First-principles data

| crystal | case | theory | mean NN distance [Å] | vertical distance between the top and bottom atoms [Å] | unit cell dimension a [Å] | mean distance d_avg of the 6 nearest atoms from the Sc site [Å] |
|---|---|---|---|---|---|---|
| SnBiScTe4 | two-dimensional crystal | PBE | 3.042 | 10.97 | 4.362 | 3.002 |
| ScSbSeTe2 | two-dimensional crystal | PBE | 2.903 | 6.885 | 4.132 | 2.873 |